The (010) facet of SnAg₂Se₃ [Cmc2₁] (film thickness 7.3 Å) was studied in DFT-LDA, where its electron affinity equals 4.95 eV.
Within r²SCAN+SOC, the (112̄0) facet of HgCaBr₂ [R3̄m] (film thickness 6.2 Å) is found to have an electron affinity of 2.02 eV.
Within DFT (PBEsol), the (101) surface of BaPbCl4 [P4/mmm] (4.1 Å film) is found to have an electron affinity of 3.71 eV.
Within HSE12s, an ultrathin sheet of SbSe₂ [C2/m] (1-layer) is found to have an electron affinity of 3.88 eV.